Q: What does DFT (LDA) give for CH3BrClF [Pnma] (remark: doubtful)?
A: The average electron effective mass is 2.08 mₑ.

Task: estimate the BLYP result for hafnium(IV) selenide [Pca21].
Answer: average electron effective mass 1.12 mₑ